First-principles data

Crystal & Space group & Theory & Elastic constant (C11) [GPa] & Elastic constant (C12) [GPa] & Elastic constant (C13) [GPa] & Elastic constant (C22) [GPa] & Elastic constant (C23) [GPa] & Elastic constant (C33) [GPa] \\
\hline
Cr3O8 & C2/m & r²SCAN+U+rVV10 & 55.9 & 42.5 & 21.1 & 207 & 8.7 & 28.8 \\